Compound, Space group, Theory, Spectral position of the reflectivity minimum [nm], Reflectance at the dip minimum [%]
hafnium dodecaboride (HfB12), "Fm-3m, #225", DFT-r2SCAN, 570, 16
chromium arsenide (CrAs), "P6_3/mmc, #194", DFT-r2SCAN, 620, 40
Y5Pd2Sb, "I4/mcm, #140", DFT-r2SCAN, 440, 30
ScRhAgIn, "F-43m, #216", DFT-r2SCAN, 560, 39
Sc2NiAuC, "P4/mmm, #123", DFT-r2SCAN, 650, 45
Rh3Pd, "P4/mmm, #123", DFT-r2SCAN, 410, 76
Sc2AuSe, "R-3m, #166", DFT-r2SCAN, 700, 44
ZrCu5, "F-43m, #216", DFT-r2SCAN, 520, 52
SrCo2Ga9, "P6/mmm, #191", DFT-r2SCAN, 420, 57
Zr2TiAl3, "P6_3/mmc, #194", DFT-r2SCAN, 580, 50
Sc4BBr5, "C2/m, #12", DFT-r2SCAN, 470, 17
Co3Be2Si, "P-3m1, #164", DFT-r2SCAN, 450, 43
TbRe2SiC, Cmcm, DFT-r2SCAN, 420, 41
Sr5Ge2Si, "I4/mcm, #140", DFT-r2SCAN, 720, 36
LiNbOsAl, "F-43m, #216", DFT-r2SCAN, 580, 47
Fe2NiPt3, "P4/mmm, #123", DFT-r2SCAN, 740, 59
Sc2Pt4GaAl, P-3m1, DFT-r2SCAN, 520, 42
Cu2P, Fm-3m, DFT-r2SCAN, 530, 2
Pd2CuAs, "Fm-3m, #225", DFT-r2SCAN, 650, 37
SrAu2ZnSi, "I-4m2, #119", DFT-r2SCAN, 650, 57
RhZn6, "Cmmm, #65", DFT-r2SCAN, 580, 48
Sc2RhAg, P4/mmm, DFT-r2SCAN, 530, 33
BaPtSb, I41md, r2SCAN+rVV10, 430, 29
SrMn3Ge2, "P6_3/mmc, #194", DFT-r2SCAN, 410, 34
Sc3Ag2Al4, "C2/m, #12", DFT-r2SCAN, 440, 38
Cr2CoB2, "Immm, #71", DFT-r2SCAN, 420, 51
YAuGa, "C2/m, #12", DFT-r2SCAN, 400, 38
Ta2Pt9In, "P4/mmm, #123", DFT-r2SCAN, 730, 52
Rh3Ga2Al, "P4/mmm, #123", DFT-r2SCAN, 580, 42
MgZrZn11, C2/m, DFT-r2SCAN, 670, 59
Ti3WMn2, "P4/mmm, #123", DFT-r2SCAN, 460, 45
Ni20Ga3B6, "Fm-3m, #225", DFT-r2SCAN, 450, 43